Formula & Space group & Case & Theory & Remark & Result \\
\hline
Sn adatom on freestanding monolayer 1T-HfS$_2$ & - & - & r2SCAN+rVV10 with spin–orbit coupling & a carrier spreads over the cell; such values missed their lab check & (2+/+) defect level above the top of the valence band 0.92 eV; (2+/+) defect level below the bottom of the conduction band 0.64 eV; (+2/+1) charge transition level relative to the vacuum level -5.72 eV; (+/0) defect level above the top of the valence band 1.29 eV; donor ionization energy (+/0) 0.27 eV; (+1/0) charge transition level relative to the vacuum level -5.35 eV \\
trigonal yttrium oxide fluoride & - & As$_{\mathrm{O}}$ & HSE06 & the host's gap may be too narrow; not checked against measurements & (5+/3+) defect level above the top of the valence band 2.69 eV; (5+/3+) defect level below the bottom of the conduction band 3.95 eV; (3+/+) defect level above the top of the valence band 3.11 eV; (3+/+) defect level below the bottom of the conduction band 3.53 eV \\
monoclinic ZrO2 & P21/c & Cu on Zr's site, net spin 0 μB at charge -1 and 1 μB at charge -2 & DD-r2SCAN & the spin is unsure & (-/2-) defect level above the top of the valence band 1.67 eV; (-/2-) defect level below the bottom of the conduction band 4.34 eV \\
Al$_3$YN$_4$ & Cm, no. 8 & As$_{\mathrm{Y}}$, ordered alloy & DD-RSH-CAM & a charge may not be stable & (0/2-) defect level above the top of the valence band 4.23 eV; (0/2-) defect level below the bottom of the conduction band 0.03 eV \\
Aurivillius-phase strontium bismuth tantalum oxide & Cmc2$_1$, no. 36 & Be$_{\mathrm{Bi}}$ & HSE06 & the host's gap is unsure; not checked against measurements & (3+/-) defect level above the top of the valence band 1.20 eV; (3+/-) defect level below the bottom of the conduction band 2.56 eV \\
4H-carborundum & - & (Vac$_{\mathrm{C}}$–Si$_{\mathrm{C}}$) defect complex, both on k sites of C, spin moment 0 μB in charge state +2 and 1 μB in charge state +1 & HISS & this method missed its lab check & (2+/+) defect level above the top of the valence band 1.56 eV; (2+/+) defect level below the bottom of the conduction band 2.12 eV \\
Al$_7$GaN$_8$ & Cm, no. 8 & Br$_{\mathrm{N}}$, ordered alloy, site 4b, coordination 3 Al + 1 Ga, mean host bond length 1.90 Å & DD-RSH-CAM & a charge may not be stable & acceptor ionization energy (0/-) 5.90 eV; (0/-) defect level below the bottom of the conduction band 0.08 eV \\
cubic Sc2O3 & Ia-3 & Pd on Sc's site, on the 8a site with 6 O neighbours at a mean 2.12 Å & r2SCAN with HSE06 band edges & less sure for a partly filled d or f shell; a charge may not be stable; the host's gap may be too narrow & (-/2-) defect level above the top of the valence band 4.18 eV; (-/2-) defect level below the bottom of the conduction band 1.51 eV; (2-/3-) defect level above the top of the valence band 4.31 eV; (2-/3-) defect level below the bottom of the conduction band 1.38 eV \\
B1 magnesium monoxide & - & (Vac$_{\mathrm{Mg}}$–Ti$_{\mathrm{Mg}}$) defect complex, most stable geometry for each charge state & HSE06 & not checked against measurements & (-/2-) defect level above the top of the valence band 5.83 eV; pressure coefficient of the (-1/-2) transition level relative to the valence band maximum 30 meV/GPa; pressure coefficient of the (-1/-2) transition level relative to the conduction band, as depth below the CBM 34 meV/GPa \\
ZnMgSe$_2$ & P$\bar{4}$m2, no. 115 & As$_{\mathrm{Zn}}$, ordered alloy & HSE06 & the host's gap may be too narrow & (2+/+) defect level above the top of the valence band 0.31 eV; (2+/+) defect level below the bottom of the conduction band 2.64 eV; (+/0) defect level above the top of the valence band 1.89 eV; donor ionization energy (+/0) 1.05 eV; acceptor ionization energy (0/-) 2.35 eV; (0/-) defect level below the bottom of the conduction band 0.59 eV \\
wurtzite aluminium nitride & - & Sr$_{\mathrm{Al}}$, total spin moment of 3 μB in the +2 charge state and 2 μB in the +1 charge state, with a metastable structure in the +1 charge state & r²SCAN & the spin is unsure; one charge would lose its carrier to a band; this method missed its lab check & (2+/+) defect level above the top of the valence band -0.19 eV; (2+/+) defect level below the bottom of the conduction band 5.10 eV \\
β-trisilicon tetranitride & - & Fe$_{\mathrm{i}}$, most stable geometry for each charge state & r²SCAN & not checked against measurements & (2+/+) defect level above the top of the valence band 0.65 eV; pressure coefficient of the (+2/+1) transition level relative to the valence band maximum -2 meV/GPa; pressure coefficient of the (+2/+1) transition level relative to the conduction band, as depth below the CBM 17 meV/GPa \\
α-germanium & - & (S$_{\mathrm{Ge}}$–Al$_{\mathrm{Ge}}$) defect complex, most stable geometry for each charge state & HSE06 & - & acceptor ionization energy (0/-) 0.64 eV; pressure coefficient of the (0/-1) transition level relative to the valence band maximum -10 meV/GPa; pressure coefficient of the (0/-1) transition level relative to the conduction band, as depth below the CBM 61 meV/GPa \\
Si replacing one Se atom in isolated 1L pentagonal PdSe$_2$ & - & - & dielectric-dependent range-separated hybrid r2SCAN & such values missed their lab check & acceptor ionization energy (0/-) 2.41 eV; (0/-) defect level below the bottom of the conduction band 0.39 eV; (0/-1) charge transition level relative to the vacuum level -3.89 eV \\
Al$_7$BN$_8$ & Cm, no. 8 & Ag$_{\mathrm{B}}$, ordered alloy & HSE06 & less sure for a partly filled d or f shell; the host's gap may be too narrow & (+/0) defect level above the top of the valence band 0.56 eV; donor ionization energy (+/0) 4.49 eV; acceptor ionization energy (0/-) 1.11 eV; (0/-) defect level below the bottom of the conduction band 3.93 eV; (-/2-) defect level above the top of the valence band 1.93 eV; (-/2-) defect level below the bottom of the conduction band 3.12 eV \\
Al$_7$ScN$_8$ & Cm, no. 8 & K$_{\mathrm{Al}}$, atomically ordered alloy, substitution at the 2a Wyckoff site, 4 neighbouring N atoms, average site–N distance 1.91 Å & HSE06 & the host's gap may be too narrow & (2+/+) defect level above the top of the valence band 0.43 eV; (2+/+) defect level below the bottom of the conduction band 4.92 eV; (+/0) defect level above the top of the valence band 1.07 eV; donor ionization energy (+/0) 4.27 eV \\
diamond cubic elemental silicon & Fd$\bar{3}$m, no. 227 & (Zn$_{\mathrm{Si}}$–Se$_{\mathrm{Si}}$) defect complex, most stable geometry for each charge state & HSE06 & - & (+/0) defect level above the top of the valence band 0.04 eV; pressure coefficient of the (+1/0) transition level relative to the valence band maximum -6 meV/GPa; pressure coefficient of the (+1/0) transition level relative to the conduction band, as depth below the CBM -11 meV/GPa \\
an extra Ag atom in amorphous La2Si2O7 & - & mean over cells' lowest sites & PBEsol on r2SCAN geometries & not checked against measurements; a learned potential made the glass & (2+/+) defect level above the top of the valence band 0.34 eV; (+/-) defect level above the top of the valence band 2.91 eV \\
Zn atom inserted into amorphous Na$_2$Si$_2$O$_5$ & - & cell average, taking the minimum-energy configuration from each cell & DD-PBE0 on r2SCAN geometries & not checked against measurements; a learned potential made the glass & (2+/0) defect level above the top of the valence band 5.36 eV \\
additional Ca atom in phosphosilicate glass (PSG) containing one P atom for every eight Si atoms & - & cell average, taking the minimum-energy configuration from each cell & r2SCAN+rVV10 on r2SCAN geometries & not checked against measurements; the glass is a bond-switching model & (2+/0) defect level above the top of the valence band 2.73 eV \\
zinc-blende gallium monoarsenide & F$\bar{4}$3m, no. 216 & (Si$_{\mathrm{As}}$–Cu$_{\mathrm{Ga}}$) defect complex, most stable geometry for each charge state & r²SCAN & the pair may not be bound; one charge would lose its carrier to a band & (2-/3-) defect level above the top of the valence band 1.13 eV; pressure coefficient of the (-2/-3) transition level relative to the valence band maximum 20 meV/GPa; pressure coefficient of the (-2/-3) transition level relative to the conduction band, as depth below the CBM 90 meV/GPa \\
an extra Pt atom in amorphous HfO2 & - & mean over cells' lowest sites & DD-PBE0 on r2SCAN geometries & not checked against measurements; a learned potential made the glass & (4+/2+) defect level above the top of the valence band 1.61 eV; (2+/0) defect level above the top of the valence band 2.98 eV; acceptor ionization energy (0/-) 4.84 eV \\
InAl3P4 & P-43m & Pt on In's site, an ordered alloy & DD-RSH-CAM & spin-orbit coupling matters here, and is left out; less sure for a partly filled d or f shell & (+/0) defect level above the top of the valence band 0.65 eV; donor ionization energy (+/0) 1.90 eV; acceptor ionization energy (0/-) 1.40 eV; (0/-) defect level below the bottom of the conduction band 1.15 eV; (-/2-) defect level above the top of the valence band 1.97 eV; (-/2-) defect level below the bottom of the conduction band 0.58 eV \\
α-quartz silicon(IV) oxide & - & (P$_{\mathrm{Si}}$–C$_{\mathrm{O}}$) defect complex, μ$_{tot}$(q = +1) = 2 μB, μ$_{tot}$(q = 0) = 1 μB & HSE06 & - & (+/0) defect level above the top of the valence band 3.24 eV; donor ionization energy (+/0) 4.58 eV \\
3R-molybdenum(IV) sulfide & R3m, no. 160 & Ag$_{\mathrm{Mo}}$ & HSE06 & less sure for a partly filled d or f shell; a charge may not be stable; a lower state may be missing & (-/2-) defect level above the top of the valence band 1.04 eV; (-/2-) defect level below the bottom of the conduction band 0.26 eV \\
B3 aluminium arsenide & - & Vac$_{\mathrm{Al}}$, μ$_{tot}$(q = 0) = 3 μB, μ$_{tot}$(q = -1) = 2 μB & DD-r2SCAN & the spin is unsure & acceptor ionization energy (0/-) 0.84 eV; (0/-) defect level below the bottom of the conduction band 1.51 eV \\
monoclinic hafnium dioxide & P2$_1$/c, no. 14 & Fe$_{\mathrm{i}}$, most stable geometry for each charge state & HSE06 & not checked against measurements & (2+/+) defect level above the top of the valence band 3.45 eV; pressure coefficient of the (+2/+1) transition level relative to the valence band maximum -3 meV/GPa; pressure coefficient of the (+2/+1) transition level relative to the conduction band, as depth below the CBM 4 meV/GPa \\
Al$_8$SbAs$_7$ & F$\bar{4}$3m, no. 216 & B$_{\mathrm{As}}$, ordered alloy, Wyckoff position 4b, coordinated by 4 Al at an average distance of 2.48 Å & DD-RSH-CAM & may be too deep & (-/2-) defect level above the top of the valence band 0.67 eV; (-/2-) defect level below the bottom of the conduction band 1.12 eV \\
Zn$_3$MgSe$_4$ & P$\bar{4}$3m, no. 215 & Re$_{\mathrm{Mg}}$, ordered alloy & HSE06 & spin-orbit coupling matters here, and is left out; less sure for a partly filled d or f shell; a charge may not be stable; the host's gap may be too narrow & (3+/2+) defect level above the top of the valence band 0.14 eV; (3+/2+) defect level below the bottom of the conduction band 2.49 eV \\
rhombohedral perovskite lanthanum aluminum oxide & - & Mo$_{\mathrm{Al}}$ & G0W0@r2SCAN + r2SCAN relaxation energies & less sure for a partly filled d or f shell; r2SCAN misplaces the host's 4f levels; the host's gap may be too narrow; not converged with the cell's size; not checked against measurements & (3+/2+) defect level above the top of the valence band 2.30 eV \\
one Au atom dissolved in the fluorosilicate dielectric (SiOF) with 7% F & - & cell average, taking the minimum-energy configuration from each cell & PBEsol on r2SCAN geometries & not checked against measurements; the glass is a bond-switching model; charge or spin leaves the guest in some cells; an electronic state is unsure; inside a band & (3+/2+) defect level above the top of the valence band -1.58 eV \\
alpha-aluminium oxide & - & N$_{\mathrm{i}}$, μ$_{tot}$(q = +1) = 2 μB, μ$_{tot}$(q = 0) = 1 μB & HISS & the same atoms are lower as another defect; this method missed its lab check & (+/0) defect level above the top of the valence band 2.97 eV; donor ionization energy (+/0) 6.47 eV \\